Computed values

We ran DFT (r2SCAN) on WS₃ [P4̄2₁m, #113] and found that its D(E) averaged from about 0.4 eV below to about 0.4 eV above EF is 0.492 states/eV per atom.
We ran DFT (LDA) on HfW4Si3C8 [P3m1] and found that its D(E) averaged from about 0.4 eV below to about 0.4 eV above EF is 0.448 states/eV per atom.
When Ta₆CrOsRu₄ [Immm, #71] (pressurized to 1.5 GPa) is calculated with DFT (r2SCAN), the D(E) averaged from about 0.4 eV below to about 0.4 eV above EF is 0.819 states/eV per atom.
We ran TM on Au₆In₅ [C2/m, #12] (uniaxial [100] strain of -3%) (remark: doubtful: it relaxed to a cell whose proportions differ from the given one's by over 8%) and found that its D(E) averaged from about 0.4 eV below to about 0.4 eV above EF is 0.315 states/eV per atom, its energy relative to the unstrained structure is 4.013 meV per atom and its longitudinal stress in uniaxial tension (+) or compression (−) is -2.079 GPa.
When Fe2Ru9Cu [P4/mmm] (on the lattice of Fe2Ni9Cu) is calculated with DFT (r2SCAN), the D(E) averaged from about 0.4 eV below to about 0.4 eV above EF is 0.886 states/eV per atom.
When Cu₄Al [P2₁3, #198] (ε_biax = +2% in the (110) plane) is calculated with DFT (LDA) (remark: doubtful), the D(E) averaged from about 0.4 eV below to about 0.4 eV above EF is 0.296 states/eV per atom.
When Ca₂In [Pnma, #62] (ε_biax = +2% in the (001) plane) is calculated with optB86b-vdW, the D(E) averaged from about 0.4 eV below to about 0.4 eV above EF is 0.839 states/eV per atom.
We ran hybrid DFT (HSE06) on Ta₄ReWMnCr [Pmm2, #25] and found that its D(E) averaged from about 0.4 eV below to about 0.4 eV above EF is 0.470 states/eV per atom.
We ran rev-vdW-DF2 on Ti2Ta2SSe7 [P3m1] (on the lattice of Hf2Ta2SSe7) and found that its D(E) averaged from about 0.4 eV below to about 0.4 eV above EF is 0.495 states/eV per atom.
When ScCrO₄ [I4₁/amd, #141] (initial space group I41/amd) is calculated with MS-B86bl, the D(E) averaged from about 0.4 eV below to about 0.4 eV above EF is 0.325 states/eV per atom, the spin polarization around the Fermi energy is 99.90 % and the maximum spin magnetic moment on a single atom is 0.999 Bohr magnetons.
When YB₁₂ [Fm3̄m, #225] is calculated with hybrid DFT (HSE06), the D(E) averaged from about 0.4 eV below to about 0.4 eV above EF is 0.062 states/eV per atom.
We ran optB88-vdW on Al₆N₄PAs [P3m1, #156] and found that its D(E) averaged from about 0.4 eV below to about 0.4 eV above EF is 0.097 states/eV per atom.
We ran DFT (r2SCAN) on MgNi2O5 [Cmcm] (spins ferromagnetic) and found that its D(E) averaged from about 0.4 eV below to about 0.4 eV above EF is 0.278 states/eV per atom, its spin polarization around the Fermi energy is -0.83 % and its maximum spin magnetic moment on a single atom is 1.165 Bohr magnetons.
We ran MS-PBEl on Al₃B₄N₆As [R3m, #160] (ε_biax = +1.6% in the (0001) plane) and found that its D(E) averaged from about 0.4 eV below to about 0.4 eV above EF is 0.050 states/eV per atom, its energy relative to the unstrained structure is 6.234 meV per atom and its avg. in-plane stress (+ = tension) is 7.317 GPa.
We ran DFT (r2SCAN) on Sc3CrN4 [P2/c] (remark: not the ground state) and found that its D(E) averaged from about 0.4 eV below to about 0.4 eV above EF is 0.081 states/eV per atom, its spin polarization around the Fermi energy is 68.84 % and its maximum spin magnetic moment on a single atom is 2.789 Bohr magnetons.
We ran DFT (PBEsol) on Ni6AgAuZn4 [I4/mmm] (on the lattice of Pd6AgAuZn4) and found that its D(E) averaged from about 0.4 eV below to about 0.4 eV above EF is 0.825 states/eV per atom.
When Zr₆C₂O [P4₂/mnm, #136] (at the lattice parameters of Ti₆C₂O) is calculated with r²SCAN+rVV10, the D(E) averaged from about 0.4 eV below to about 0.4 eV above EF is 0.467 states/eV per atom.
We ran DFT (PBEsol) on Ti₃Co₂Si₃ [Cmcm, #63] (uniaxial [010] strain of -2.4%) and found that its D(E) averaged from about 0.4 eV below to about 0.4 eV above EF is 0.800 states/eV per atom, its energy relative to the unstrained structure is 5.365 meV per atom and its longitudinal stress in uniaxial tension (+) or compression (−) is -5.034 GPa.
We ran DFT (PBEsol) on ZrMn₆AlIn₃Sn₂ [P6̄m2, #187] (ferromagnetically ordered) and found that its D(E) averaged from about 0.4 eV below to about 0.4 eV above EF is 0.937 states/eV per atom, its spin polarization around the Fermi energy is 0.41 % and its maximum spin magnetic moment on a single atom is 2.212 Bohr magnetons.
We ran DFT (LDA) on CoNi₃Si₈ [Cmmm, #65] ((010) biaxial strain, ε∥ = +2.25%, ε⊥ = 0) and found that its D(E) averaged from about 0.4 eV below to about 0.4 eV above EF is 0.225 states/eV per atom.
When SrCuO₆I [P312, #149] is calculated with DFT (r2SCAN), the D(E) averaged from about 0.4 eV below to about 0.4 eV above EF is 0.552 states/eV per atom.
When NbP₆O₁₂ [R3̄, #148] is calculated with DFT (PBEsol), the D(E) averaged from about 0.4 eV below to about 0.4 eV above EF is 0.279 states/eV per atom.
When CuMoSe₄ [P1̄, #2] is calculated with DFT (PBEsol), the D(E) averaged from about 0.4 eV below to about 0.4 eV above EF is 0.522 states/eV per atom.
When TiMo₃S₄Se₄ [P3m1, #156] is calculated with rVV10, the D(E) averaged from about 0.4 eV below to about 0.4 eV above EF is 0.165 states/eV per atom.
When Ge₁₃C [I4̄m2, #119] is calculated with DFT (PBEsol), the D(E) averaged from about 0.4 eV below to about 0.4 eV above EF is 0.106 states/eV per atom.
We ran DFT (PBEsol) on La₂Ag₃Al [Fmmm, #69] ([001], [010] shear strain component = +4.5%) and found that its D(E) averaged from about 0.4 eV below to about 0.4 eV above EF is 0.735 states/eV per atom, its energy relative to the unstrained structure is 4.878 meV per atom and its shear stress τ is 1.510 GPa.
We ran mBEEF on Bi₂Ta₂O₇ [Fd3̄m, #227] (at the lattice parameters of Bi₂Ir₂O₇) and found that its D(E) averaged from about 0.4 eV below to about 0.4 eV above EF is 0.528 states/eV per atom.
When LaCo12B6 [R-3m] is calculated with DFT (LDA), the D(E) averaged from about 0.4 eV below to about 0.4 eV above EF is 0.931 states/eV per atom, the spin polarization around the Fermi energy is -16.24 % and the maximum spin magnetic moment on a single atom is 0.686 Bohr magnetons. In experiments on it, the ordered moment is 0.84 μB (for Co, 2 K, 18h site, conical structure, neutron diffraction).
When Sn₂BiScSe₅ [Cmc2₁, #36] is calculated with DFT (PBEsol), the D(E) averaged from about 0.4 eV below to about 0.4 eV above EF is 0.177 states/eV per atom.
When Sn₇Ge₄C [P3m1, #156] is calculated with DFT (LDA), the D(E) averaged from about 0.4 eV below to about 0.4 eV above EF is 0.203 states/eV per atom.
We ran SCAN+rVV10 on V5CrMn6 [Immm] and found that its D(E) averaged from about 0.4 eV below to about 0.4 eV above EF is 0.551 states/eV per atom.
We ran DFT (PBEsol) on RhCoAl₂ [P4/mmm, #123] (ordered P4/mmm structure with 33% unlike-atom pairs) and found that its D(E) averaged from about 0.4 eV below to about 0.4 eV above EF is 0.364 states/eV per atom, its spin polarization around the Fermi energy is 10.78 %, its maximum spin magnetic moment on a single atom is 0.242 Bohr magnetons and its energy relative to the Fm3̄m ordering is -16.69 meV per atom.